DFT results

Task: estimate the HSE06+D3 result for Heusler Ni2ZrAl.
Answer: atomic volume 13 Å³/atom

Task: estimate the PBE0 result for Zr2SnC MAX phase.
Answer: heat of formation -0.9 eV/atom